Calculations on cubic CsPbBr3 [Pm-3m] (-1.5% uniaxial strain along [001]) with PBEsol yield a density of 4.826 g/cm³, a mean distance to the nearest neighbour of 3.155 Å, a shortest distance from Cs to its first shell of neighbours of 4.121 Å, a longest distance from Cs to its first shell of neighbours of 4.155 Å and a mean transverse strain of 0.171 %. Experiment gives unstrained CsPbBr3 (orthorhombic, Pnma) a density of 4.87 g/cm³ (300 K).